Calculated properties

| compound | system | method | remark | result |
|---|---|---|---|---|
| Ru(C6H6)(chd)/purge/O2/purge cycle for thermal Ru ALD on Ru(10-15) | doses: 10 Pa for 2 s then 100 Pa for 10 s, with 5 s purges, chd: 1,3-cyclohexadiene | a mean-field microkinetic model on RPBE//rev-vdW-DF2 (worse than guessing on published processes) | this model missed its lab check; every site acts as a step edge in the model; the precursor already loosens a ligand as it lands; the model has no sink for the precursor's carbon, so any that stays limits growth; saturation is unsure, as dense layers rebuild the surface; etching; that may be false, as this functional puts deposition too far uphill; etching may be this functional's error | net growth per cycle of ruthenium at a deposition temperature of 300 °C -110 atoms/nm² |
| thermal ALD of RuSi using [RuCl2(CO)3]2 followed by SiH3Cl on Ru/Si-terminated CsCl-type RuSi(110) | doses: 10 Pa for 2 s then 100 Pa for 10 s, with 5 s purges | a mean-field microkinetic model on r2SCAN+rVV10//rev-vdW-DF2 (worse than guessing on published processes) | this model missed its lab check; growth from the precursor alone may be false; the model has no sink for the precursor's carbon, so any that stays limits growth; some by-products' volatility is assumed; self-limited growth, off the film's composition; the amount may depend on the film's assumed reach | net growth per cycle of ruthenium at a deposition temperature of 300 °C 15 atoms/nm²; net growth per cycle of silicon at a deposition temperature of 300 °C 22 atoms/nm² |